Simulation summary

Task: estimate the a collision-limit estimate on PBE0-D3(BJ) result for the gas-phase reaction SnH3I → SnH2I + H (remark: not checked against measurements).
Answer: maximum possible log10 k∞ at 200 °C, k∞ in s⁻¹ -15.1, maximum possible log10 k∞ at 300 °C, k∞ in s⁻¹ -9.5 and maximum possible log10 k∞ at 400 °C, k∞ in s⁻¹ -5.5

Q: What does PBE0-D3(BJ) give for the gas-phase reaction Al(iPr-amd)3 → Al(iPr-amd)2 + iPr-amd (iPr-amd: N,N'-diisopropylacetamidinato) (remark: not checked against measurements)?
A: The ΔH_diss(298 K) of the bond is 454.3 kJ/mol and the reaction entropy ΔSr (298 K, 1 bar) is 266 J/(mol K).

Task: estimate the rev-vdW-DF2 result for the reaction SiF* + H* → HF* + Si* on Si-terminated Mo5Si3(110).
Answer: dTS(F-Si), breaking bond 1.97 Å, F–H distance in the transition state, forming bond 1.18 Å, transition-state imaginary-mode wavenumber with immobile slab atoms, sign dropped 983 1/cm, net Bader charge on the adsorbate in the activated complex -0.10 e and E_ZPE(TS) − E_ZPE(IS) -0.11 eV

Q: What does LDA on r2SCAN geometries give for the growth-type intrinsic stacking fault (I1) on (0001) in hexagonal zinc monosulfide [P63mc] (remark: not checked against measurements)?
A: The fault energy per unit area is -9.4 mJ/m².

Q: What does r2SCAN ΔSCF give for an In atom (with a share of the trapped electrons; neighbours O at 2.10, 2.10, 2.19 and 2.21 Å; nearest metal In at 2.78 Å; 2.6 Å from the defect) at an O vacancy holding one H (charge -1; as H on metal; the missing O was bonded to 3 In and 1 Zn; nearest metals Zn at 1.9 Å, In at 2.2 Å, In at 2.6 Å, In at 3.1 Å and Zn at 3.7 Å) in amorphous In-Ga-Zn oxide (In:Ga:Zn = 1:1:2) (remark: not checked against measurements; a learned potential made the glass; metals trap two of the electrons, and in HSE06 such forms are almost never as stable as charge +1; includes a lasting rearrangement of the glass; without the cell's charged background, about 0.2 eV higher per unit of positive charge)?
A: The EB(In 3d) − ⟨EB(In 3d, defect-free film)⟩ is -0.01 eV.

Q: What does r2SCAN + T-matrix and Boltzmann transport give for a vacancy on O's site in ZnInGaO4 [R3m] (ordered model, (1 Ga + 3 Zn)-coordinated O site, charge +2, no free-carrier scattering, 1e20 defects/cm³, averaged over directions) (remark: this method missed its lab check on dopants that give free carriers; the defect's scattering is probably a little low; the real, disordered material conducts heat much less well; probably a little high, from the phonon mesh; a lower structure may have been missed; this charge state may not be the stable one)?
A: The loss of lattice thermal conductivity (LTC) at 300 K is 26 % and the added lattice thermal resistivity Δ(1/κL) at 300 K is 14 m K/kW.

Q: What does r2SCAN+rVV10 give for COS adsorbed on Si(100)-(2×1), with one H on each dimer atom (coverage 0.85 per nm², intact) (remark: at best metastable, as a reacted form is lower in r2SCAN+rVV10)?
A: The adsorption-induced deformation energy of the surface is 0.00 eV, the adsorbate deformation energy is 0.00 eV, the interaction energy (E_int) of the distorted fragments, adsorbate and surface is -0.19 eV, the ΔEc,nl on adsorption (nonlocal dispersion term) is -0.14 eV, the adsorption-induced change in zero-point energy is 0.01 eV and the highest harmonic vibrational frequency of the adsorbate is 2104 1/cm.

Q: What does r2SCAN with semicore states give for an O atom (bonded to 3 Ga at 1.86 to 1.94 Å) in amorphous ternary oxide containing gallium and zinc in a mole ratio of 2 to 1 (defect-free, quenched sample 2) (remark: such values missed their lab check; a learned potential made the glass)?
A: The ¹⁷O quadrupole coupling constant (C_Q) is 6.10 MHz.